| Crystal | Symmetry | Theory | Result |
|---|---|---|---|
| NaSrAs | P6̄2m, No. 189 | r2SCAN+rVV10 | C11 72.7 GPa; C12 18.3 GPa; C13 20.2 GPa; C33 87.0 GPa; C44 32.8 GPa |
| C₈H₂₀NiO₈ | P1̄, No. 2 | r2SCAN+rVV10 | C44 32.9 GPa; C55 26.8 GPa; C66 22.6 GPa; C14 12.4 GPa; C15 9.8 GPa; C16 5.8 GPa |
| Sr₂InNbO₆ | C2/m, No. 12 | r2SCAN | C46 2.7 GPa |
| LaMg₂Zn | F4̄3m, No. 216 | r2SCAN | C11 76.0 GPa; C12 31.1 GPa; C44 34.2 GPa |
| MgRuSbO₆ | P4₂nm, No. 102 | r2SCAN | C11 238 GPa; C12 176 GPa; C13 125 GPa; C33 408 GPa; C44 100 GPa; C66 193 GPa |
| Mo₄Al | I4/m, No. 87 | r2SCAN | C16 7.1 GPa |
| TaW₄ | I4/m, No. 87 | r2SCAN | C11 482 GPa; C12 211 GPa; C13 193 GPa; C33 505 GPa; C44 126 GPa; C66 144 GPa |
| LiEuGe₂ | Pnma, No. 62 | r2SCAN | C11 65.4 GPa; C12 24.3 GPa; C13 25.7 GPa; C22 135 GPa; C23 23.9 GPa; C33 90.4 GPa |